Calculated properties

We ran r²SCAN+U ΔSCF, scaled to measurement on Gd9La7O40Si8 (P1, no. 1) and found that its position of the lowest-energy 4f-5d absorption band of trivalent cerium is 3.61 eV and its Ce³⁺ 5d → 4f emission band position is 2.97 eV.
We ran r²SCAN+U ΔSCF, scaled to measurement on Al7Ca2Gd4NO23Si3 (C2, no. 5) (site: Gd1) and found that its position of the lowest-energy 4f-5d absorption band of trivalent cerium is 2.03 eV and its Ce³⁺ 5d → 4f emission band position is 1.64 eV.
When Sr2LaAlO5 (P21/c) is calculated with r²SCAN+U ΔSCF, scaled to measurement, the position of the lowest-energy 4f-5d absorption band of trivalent cerium is 2.95 eV and the Ce³⁺ 5d → 4f emission band position is 2.62 eV.